Calculated properties

At the PBEsol level, ordered CoNiGe0.5Si1.5 in No. 6 (remark: doubtful: it includes the strain energy of another functional's geometry) shows a formation energy per atom of -0.51 eV/atom.
According to r²SCAN, ordered Ca0.5Sr0.5ZrO3 in No. 38 (remark: doubtful: it includes the strain energy of another functional's geometry) has a formation energy per atom of -3.54 eV/atom.
At the PBEsol level, Cd2Hg2S3Se in P3m1 shows a formation energy per atom of -0.38 eV/atom.
According to PBEsol, ordered Mg0.5Hg0.5S in No. 160 has a formation energy per atom of -0.79 eV/atom.
According to PET-OMAD-S (machine-learned potential), OsSi in No. 194 (started as NiAs type) has a formation energy per atom of -0.04 eV/atom. As measured, OsSi (P213) has a formation enthalpy of -65.2 kJ/mol (298 K).
According to PBE, KSn2Br5 in No. 140 has a formation energy per atom of -1.13 eV/atom.
At the MACE-MPA-0 (machine-learned potential) level, Sr3ZrSn2O9 in Pmm2 shows a formation energy per atom of -2.68 eV/atom.
According to PBEsol, MoTiN2 in No. 123 has a formation energy per atom of -1.13 eV/atom.
At the LAK level, Ga3Al2InN6 in No. 157 shows a formation energy per atom of -0.91 eV/atom.
According to PBE, Pr3PdNi4Si in No. 74 has a formation energy per atom of -0.49 eV/atom.
At the rev-vdW-DF2 level, NbMoSe3Te in No. 156 shows a formation energy per atom of -0.66 eV/atom.
At the PBE level, CrWN2 in No. 194 (remark: doubtful) shows a formation energy per atom of -0.38 eV/atom.